Calculated properties

- gaseous Ge(NH2)3⁺, singlet, cation of: triamidogermanium: ωB97X-D3(BJ) zero-point energy correction 2.128 eV
- gaseous SnHBr, name: bromohydridotin: ωB97X-D3(BJ) zero-point energy correction 0.163 eV
- gaseous V(OMe)4⁺, singlet, cation of: tetramethoxovanadium: ωB97X-D3(BJ) zero-point energy correction 4.618 eV
- gaseous Mg(SMe)2⁻, doublet, anion of: bis(methanethiolato)magnesium: ωB97X-D3(BJ) zero-point energy correction 2.108 eV
- gaseous SiFCl2Br, name: bromodichlorofluorosilane: ωB97X-D3(BJ) zero-point energy correction 0.224 eV, lowest harmonic frequency 137 cm^-1, max. harmonic vib. freq. 940 cm^-1
- gaseous InMe(OtBu)⁻, singlet, anion of: (tert-butoxo)(methyl)indium: ωB97X-D3(BJ) zero-point energy correction 4.301 eV
- gaseous Pd(hfac)2⁺, doublet, cation of: bis(hexafluoroacetylacetonato)palladium: ωB97X-D3(BJ) zero-point energy correction 3.700 eV
- gaseous Ti(NEt2)2⁺, doublet, rearranged, cation of: bis(diethylamido)titanium: ωB97X-D3(BJ) zero-point energy correction 7.611 eV
- gaseous Ru(PF3)2, name: bis(trifluorophosphine)ruthenium: ωB97X-D3(BJ) (remark: a ground state's spin is unsure) zero-point energy correction 0.572 eV
- gaseous Ru(MeCp)(NH2)⁺, doublet, cation of: amido(methylcyclopentadienyl)ruthenium: ωB97X-D3(BJ) zero-point energy correction 3.809 eV
- gaseous BBr3(thf)⁺, doublet, cation of: tribromo(tetrahydrofuran)boron: ωB97X-D3(BJ) zero-point energy correction 3.458 eV
- gaseous SiH2(OiPr), name: dihydrido(isopropoxo)silicon: ωB97X-D3(BJ) zero-point energy correction 3.125 eV
- gaseous Bi(OtBu)3, name: tris(tert-butoxo)bismuth: ωB97X-D3(BJ) zero-point energy correction 10.307 eV
- gaseous GaCl2Br⁺, doublet, cation of: bromodichlorogallium: ωB97X-D3(BJ) zero-point energy correction 0.093 eV
- gaseous ZnMe(OSiMe3)⁻, doublet, anion of: methyl(trimethylsiloxo)zinc: ωB97X-D3(BJ) (remark: the ion is at best metastable) zero-point energy correction 4.056 eV
- gaseous ZnH(tBu)⁻, doublet, anion of: (tert-butyl)hydridozinc: ωB97X-D3(BJ) (remark: the ion is at best metastable) zero-point energy correction 3.374 eV